Calculated properties

1. ordered Hf0.5Zr0.5S (space group R-3m): r²SCAN+rVV10 V/N 17.3 Å^3/atom
2. SrGeTeO6 (space group P312), temperature: 300: Boltzmann equation in PET-MAD, on a structure that the potential relaxed and DFT didn't off-diagonal share of the lattice thermal conductivity at room temperature in an MLIP-based BTE calculation 2.00 %, MLIP-BTE ratio of four-phonon to total scattering for heat-conducting modes at room temperature 4.0 %, Λ at κ_cum/κL = 0.5 (MLP-based phonon BTE, 300 K) 32.8 nm, aa component of the lattice thermal conductivity tensor at room temperature (phonon Boltzmann equation, ML interatomic potential) 11.47 W/m·K, lattice thermal conductivity along the b axis at room temperature from the Boltzmann transport equation with a machine-learning potential 11.47 W/m·K, lattice thermal conductivity along [001] at room temperature obtained by solving the BTE with MLIP force constants 5.46 W/m·K
3. SrZn2BeO4 (space group I-42m): DD-r²SCANH with spin-orbit coupling DD-r²SCANH direct–fundamental gap difference Eg,dir − Eg 0.07 eV
4. monoclinic lanthanum nickel manganese oxide: r2SCAN V/N 11.6 Å^3/atom
5. Y-Au-Ga compound Y3Au4Ga7 (space group Immm): r2SCAN magnetization M 0.00 μB per atom
6. Fe5SiB2 (space group I4/mcm): r2SCAN modulus of rigidity 127 GPa, elastic modulus 316 GPa
7. wurtzite CdTe (space group P63mc): HSE06 with spin-orbit coupling HSE06 Rashba fraction of the CBM spin texture 100 %, single-axis share of the spin texture at the conduction band minimum in HSE06 50 %, overall proportion of CBM spin polarization along one axis from HSE06 50 %, ΔE_valley (VBM, HSE06) 0.000 meV, offset of the smallest direct gap above the band gap from the HSE06 hybrid functional with spin-orbit interaction 0.00 eV
8. AgAl3P2Te2 (space group P-4m2): full matrix elements in PBEsol, on HSE06's bands hole mobility μh (full matrix elements) 41 cm2/V·s
9. MoFeSi (space group Pnma): r²SCAN, for the best-conducting or the mean polarisation (remark: above a zero of ε1 at 1.34 eV that is too damped to count) energy ħω_pl of the lowest plasma resonance (highest-conductivity or mean polarisation) 22.09 eV
10. ZrTiC (zirconium titanium carbide) (space group Imma), wavelength: 633, thickness: 10: PBEsol, for the best-conducting or the mean polarisation (remark: above a zero of ε1 at 0.30 eV that is too damped to count) energy ħω_pl of the lowest plasma resonance (highest-conductivity or mean polarisation) 16.24 eV
11. Ca2InOsO6 (space group P21/c): r2SCAN V/N 12.2 Å^3/atom
12. Rb2VO3 (rubidium vanadium oxide) (space group Cmce): r²SCAN+U frequency of the lowest-lying optical mode 40 cm^-1